Simulation summary

r2SCAN-D4/SMD//B3LYP-D4 gives the oxidation of the Si-Ge bond of SiH3-GeH3, a molecular model of SiGe, by CH₃C(O)OOH with HF in aqueous solution (3 further explicit waters, etchant at 1 mol/L, its parts already together, one-step oxidation) (remark: this method missed its lab check; ωB97M-V's barriers for Ge and SiGe are far above those from measured etch rates) a Gibbs free energy of activation ΔG‡ at 25 °C for the greatest climb from the reactants or any previously reached minimum of 77.1 kJ mol⁻¹ and a log10 of the pseudo-first-order Eyring rate constant per bond in s⁻¹ at 25 °C and 1 mol/L preassociated etchant of -0.7.